We ran HSE06 on Ag on Ga's site in wurtzite GaN (P63mc) (charge 0, spin 1, about Cs symmetry, nucleus: Ga with 4 N at 1.92 to 1.96 Å, 3.86 Å from the atom with the most spin, mean of 2 alike) (remark: the isotropic part lacks core polarization) and found that its ⁶⁹Ga isotropic hyperfine coupling is -11.8 MHz and its ⁶⁹Ga anisotropic hyperfine parameter b (A∥ = a + 2b) is 1.22 MHz.
We ran r2SCAN on HSE06 geometries on chromium substituting for gallium in zinc blende GaAs (charge 0, spin 3/2, about C3v symmetry, nucleus: Ga with 4 As at 2.44 to 2.46 Å, 3.97 Å from the atom with the most spin, mean of 3 alike) (remark: the isotropic part lacks core polarization; in a test radical the isotropic part was over 25% off the all-electron value) and found that its ⁶⁹Ga isotropic hyperfine coupling is 18.2 MHz and its ⁶⁹Ga anisotropic hyperfine parameter b (A∥ = a + 2b) is -0.23 MHz.
We ran r2SCAN on HSE06 geometries on an aluminum–calcium defect pair (Al(Ga)–Ca(Ga)) in β-Ga2O3 (C2/m) (charge +1, spin 1, on the Ga site with 6 O at a mean 2.00 Å and the Ga site with 6 O at a mean 2.00 Å, about C1 symmetry, nucleus: Ga with 4 O at 1.80 to 1.92 Å, 3.86 Å from the atom with the most spin) (remark: the isotropic part lacks core polarization; in a test radical the isotropic part was over 25% off the all-electron value) and found that its ⁶⁹Ga isotropic hyperfine coupling is -36.9 MHz and its ⁶⁹Ga anisotropic hyperfine parameter b (A∥ = a + 2b) is 0.81 MHz.
We ran r2SCAN on HSE06 geometries on Te on P's site next to a vacancy of Ga in zinc-blende GaP (F-43m) (charge -1, spin 1/2, about Cs symmetry, nucleus: Ga with 4 P at 2.35 to 2.38 Å, 2.35 Å from the atom with the most spin, mean of 2 alike) (remark: the isotropic part lacks core polarization; in a test radical the isotropic part was over 25% off the all-electron value) and found that its ⁶⁹Ga isotropic hyperfine coupling is -42.8 MHz and its ⁶⁹Ga anisotropic hyperfine parameter b (A∥ = a + 2b) is 2.24 MHz.